At the transition-state theory on rev-vdW-DF2//r2SCAN+rVV10 level, the reaction N-Si(SiCl3)(NH2)2* + NH3 → N-Si(NH2)3* + SiHCl3 (co-reactant's ligand exchange; following N-H* + Si2Cl6 → N-Si(SiCl3)Cl2* + HCl and then N-Si(SiCl3)Cl2* + NH3 → N-Si(SiCl3)Cl(NH2)* + HCl and then N-Si(SiCl3)Cl(NH2)* + NH3 → N-Si(SiCl3)(NH2)2* + HCl; the grafted Si is bonded to one NH of the surface; SiCl3 = trichlorosilyl) on β-Si3N4(0001) surface with 6.0 NH2/nm² and 6.0 NH/nm² (cell area 1.50 nm²) (remark: r2SCAN+rVV10 missed its lab check on barriers) shows a log10 of the rate constant of crossing the barrier in s⁻¹ (from the adsorbed state, 300 °C) of 5.5 and a log10 of the rate constant of crossing the barrier in s⁻¹ (from the adsorbed state, 400 °C) of 6.3.

According to transition-state theory on HSE06-D3(BJ)//r2SCAN+rVV10, the reaction C2H5* + H* → C2H6(g) (recombinative desorption) at two bonded surface atoms (In-C2H5 and P-H) on otherwise clean InP(111)A-2x2 (1.80 nm² supercell) (remark: r2SCAN+rVV10 missed its lab check on barriers; a higher saddle may lie on the way) has a log10 of the rate constant of crossing the barrier in s⁻¹ (400 °C) of 0.8, a log10 of the rate constant of crossing the barrier in s⁻¹ (550 °C) of 3.0 and a log10 of the rate constant of crossing the barrier in s⁻¹ (700 °C) of 4.6.

According to transition-state theory on HSE06-D3(BJ)//r2SCAN+rVV10, the etch step (*NH)2(*O)Si(OH) + HF(g) + HF(g) → (*NH)(*O)SiF(OH) + *NH2 + HF(g) (HF breaking the Si-N back bond, with a second HF as the proton's relay) on amorphous Si2N2O terminated with 1.7 NH2, 3.4 OH and 3.4 NH groups per nm² (reacting Si: initial d(Si-O) = 1.62, 1.66 Å, d(Si-N) = 1.70, 1.73 Å, 1.73 Å bond broken, 1.18 nm² supercell) (remark: r2SCAN+rVV10 missed its lab check on barriers; a higher saddle may lie on the way; its edge-sharing tetrahedra may be unusually reactive; one patch of a glass that a learned potential made; one site of one small amorphous model; the surface is metastable, as it has a lower form) has a log10 of the rate constant of crossing the barrier in s⁻¹ (from the adsorbed state, 25 °C) of -3.8, a log10 of the rate constant of crossing the barrier in s⁻¹ (from the adsorbed state, 250 °C) of 3.4 and a log10 of the rate constant of crossing the barrier in s⁻¹ (from the adsorbed state, 600 °C) of 7.2.

According to transition-state theory on ωB97M-V//r2SCAN+rVV10, the reaction O-H* + O-GeCl3* → (O)2GeCl2* + HCl (later ligand exchange; following O-H* + GeCl4 → O-GeCl3* + HCl; the grafted Ge is bonded to one O of the surface) on OH-terminated amorphous SiO2 (4.1 OH/nm²) (1.45 nm² supercell) (remark: r2SCAN+rVV10 missed its lab check on barriers; a higher saddle may lie on the way; one patch of a glass that a learned potential made) has a log10 of the rate constant of crossing the barrier in s⁻¹ (100 °C) of -5.2, a log10 of the rate constant of crossing the barrier in s⁻¹ (200 °C) of -1.5, a log10 of the rate constant of crossing the barrier in s⁻¹ (300 °C) of 0.9 and a log10 of the rate constant of crossing the barrier in s⁻¹ (400 °C) of 2.6.

According to transition-state theory on HSE06-D3(BJ)//r2SCAN+rVV10, the reaction OH* + tBuOH → OtBu* + H2O (surface group's replacement) on monoclinic HfO2(-111) hydroxylated to 2.3 terminal OH/nm² and 2.3 bridging OH/nm² (cell area 1.31 nm²) (remark: not checked against measurements; a lower path may exist; the barrier may be largely the molecule's release from another site; the products lie above the transition state) has a log10 of the rate constant of crossing the barrier in s⁻¹ (from the adsorbed state, 100 °C) of 8.1, a log10 of the rate constant of crossing the barrier in s⁻¹ (from the adsorbed state, 200 °C) of 9.2, a log10 of the rate constant of crossing the barrier in s⁻¹ (from the adsorbed state, 300 °C) of 9.9 and a log10 of the rate constant of crossing the barrier in s⁻¹ (from the adsorbed state, 400 °C) of 10.4.

At the transition-state theory on RPBE//r2SCAN+rVV10 level, the reaction PH2C(CH3)3(g) → PHC(CH3)3* + H* (dissociative adsorption) at the two atoms of one dimer (bare Ge and bare Ge) on clean Ge(001)-2×1 (2.56 nm² cell) (remark: r2SCAN+rVV10 missed its lab check on barriers) shows a log10 of the rate constant of crossing the barrier in s⁻¹ (from the adsorbed state, 300 °C) of 6.7, a log10 of the rate constant of crossing the barrier in s⁻¹ (from the adsorbed state, 400 °C) of 7.6 and a log10 of the rate constant of crossing the barrier in s⁻¹ (from the adsorbed state, 500 °C) of 8.3.

At the transition-state theory on r2SCAN+rVV10 level, the reaction Si2H5* → SiH2* + SiH3* (decomposition of an adsorbed fragment; the group's SiH3 moves to a surface Si atom that is two bonds from its site, and its Si atom bonds to a surface Ge atom that is two bonds from its site) at the two atoms of one dimer (Si-Si2H5 and Si-H) on Si0.5Ge0.5(001)-(2×1) at the Si in-plane lattice parameter (ε = −2.0%), otherwise clean (2.36 nm² supercell) (remark: this method missed its lab check on barriers; a lower path may exist; one random arrangement of the alloy; the reference surface isn't in its lowest form) shows a log10 of the rate constant of crossing the barrier in s⁻¹ (from the start of the path, 400 °C) of -0.6, a log10 of the rate constant of crossing the barrier in s⁻¹ (from the start of the path, 600 °C) of 2.6, a log10 of the rate constant of crossing the barrier in s⁻¹ (from the start of the path, 800 °C) of 4.6 and a log10 of the rate constant of crossing the barrier in s⁻¹ (from the start of the path, 1000 °C) of 6.0.

At the transition-state theory on r2SCAN+rVV10 level, the reaction O-H* + SnCl4 → O-SnCl3* + HCl (first ligand exchange) on hydroxylated wurtzite ZnO(0001), with 5.6 bridging OH per nm² (1.08 nm² cell) (remark: this method missed its lab check on barriers; other bonds change too; the polar slab has an unscreened field; the products lie above the transition state) shows a log10 of the rate constant of crossing the barrier in s⁻¹ (from an intermediate, 100 °C) of -5.3, a log10 of the rate constant of crossing the barrier in s⁻¹ (from an intermediate, 200 °C) of -1.3, a log10 of the rate constant of crossing the barrier in s⁻¹ (from an intermediate, 300 °C) of 1.3 and a log10 of the rate constant of crossing the barrier in s⁻¹ (from an intermediate, 400 °C) of 3.2.

According to transition-state theory on rev-vdW-DF2//r2SCAN+rVV10, the reaction SnCl2(g) + H* → SnHCl2* (insertion in a surface bond) at a surface Si atom on Si(111) with hydrogen termination (cell area 1.15 nm²) (remark: not checked against measurements) has a log10 of the rate constant of crossing the barrier in s⁻¹ (from the adsorbed state, 800 °C) of 5.5 and a log10 of the rate constant of crossing the barrier in s⁻¹ (from the adsorbed state, 1000 °C) of 6.5.

At the transition-state theory on rev-vdW-DF2//r2SCAN+rVV10 level, the reaction Te (adatom) + As (top layer) → Te (top layer) + As (adatom) (an adatom's exchange into the top layer) on clean GaAs(110) surface (1.35 nm² supercell) (remark: not checked against measurements) shows a log10 of the rate constant of crossing the barrier in s⁻¹ (400 °C) of 7.3, a log10 of the rate constant of crossing the barrier in s⁻¹ (550 °C) of 8.3 and a log10 of the rate constant of crossing the barrier in s⁻¹ (700 °C) of 9.0.

According to transition-state theory on HSE06-D3(BJ)//r2SCAN+rVV10, the ligand transfer Cl* + Zn(C2H5)2 → C2H5* + ZnCl(C2H5), which hands C2H5 to a top Pd atom (originally bonded to 4 Cl) on α-PdCl2(110) (1.55 nm² cell) (remark: r2SCAN+rVV10 missed its lab check on barriers) has a log10 of the rate constant of crossing the barrier in s⁻¹ (from the adsorbed state, 150 °C) of 2.7, a log10 of the rate constant of crossing the barrier in s⁻¹ (from the adsorbed state, 250 °C) of 4.6 and a log10 of the rate constant of crossing the barrier in s⁻¹ (from the adsorbed state, 350 °C) of 5.9.

According to transition-state theory on rev-vdW-DF2//r2SCAN+rVV10, the reaction CH3* + H* → CH4(g) (recombinative desorption) at the two atoms of one dimer (Ga-CH3 and As-H) on otherwise clean GaAs(001) with the c(4×4)α reconstruction (central dimer of the block, 1.28 nm² surface cell) (remark: r2SCAN+rVV10 missed its lab check on barriers; the surface rearranged as it relaxed) has a log10 of the rate constant of crossing the barrier in s⁻¹ (400 °C) of 3.1, a log10 of the rate constant of crossing the barrier in s⁻¹ (550 °C) of 4.9 and a log10 of the rate constant of crossing the barrier in s⁻¹ (700 °C) of 6.2.

According to transition-state theory on ωB97M-V//r2SCAN+rVV10, the ligand transfer F* + B(CH3)3 → CH3* + BF(CH3)2, which hands CH3 to a top Ga atom (originally bonded to 5 F) on GaF3(01-12) at its fivefold site (2.01 nm² cell) (remark: r2SCAN+rVV10 missed its lab check on barriers; a lower path may exist; the products lie above the transition state) has a log10 of the rate constant of crossing the barrier in s⁻¹ (from the adsorbed state, 150 °C) of 9.6, a log10 of the rate constant of crossing the barrier in s⁻¹ (from the adsorbed state, 250 °C) of 10.2 and a log10 of the rate constant of crossing the barrier in s⁻¹ (from the adsorbed state, 350 °C) of 10.6.

According to transition-state theory on HSE06-D3(BJ)//r2SCAN+rVV10, the reaction SiH(NMe2)3 → SiH(NMe2)2* + NMe2* (dissociative adsorption) on adsorbate-free amorphous InGaZnO4 (cell area 1.16 nm²) (remark: r2SCAN+rVV10 missed its lab check on barriers; a higher saddle may lie on the way; one patch of a glass that a learned potential made) has a log10 of the rate constant of crossing the barrier in s⁻¹ (from the adsorbed state, 100 °C) of -5.0, a log10 of the rate constant of crossing the barrier in s⁻¹ (from the adsorbed state, 200 °C) of -1.3, a log10 of the rate constant of crossing the barrier in s⁻¹ (from the adsorbed state, 300 °C) of 1.1 and a log10 of the rate constant of crossing the barrier in s⁻¹ (from the adsorbed state, 400 °C) of 2.9.

According to transition-state theory on RPBE//r2SCAN+rVV10, the reaction C2H5* + H* → C2H6(g) (recombinative desorption) at two top atoms that face each other across a trough (Ga-C2H5 and Sb-H) on otherwise adsorbate-free GaSb(110) surface (1.58 nm² supercell) (remark: r2SCAN+rVV10 missed its lab check on barriers) has a log10 of the rate constant of crossing the barrier in s⁻¹ (400 °C) of 5.1, a log10 of the rate constant of crossing the barrier in s⁻¹ (550 °C) of 6.5 and a log10 of the rate constant of crossing the barrier in s⁻¹ (700 °C) of 7.4.

According to transition-state theory on RPBE//r2SCAN+rVV10, the reaction CH3* + H* → CH4(g) (recombinative desorption) at two neighbouring top atoms (Ga-CH3 and Ga-H) on Al0.5Ga0.5N(0001) otherwise covered with H (three in four outer atoms covered by H, A = 1.02 nm²) (remark: r2SCAN+rVV10 missed its lab check on barriers; one random arrangement of the alloy) has a log10 of the rate constant of crossing the barrier in s⁻¹ (700 °C) of 1.7, a log10 of the rate constant of crossing the barrier in s⁻¹ (900 °C) of 3.7 and a log10 of the rate constant of crossing the barrier in s⁻¹ (1100 °C) of 5.1.